Calculated properties

formula & space group & theory & net moment [μB per atom] \\
\hline
Ni2Sb2Te5 & P3m1 & r2SCAN+rVV10 & 0.0 \\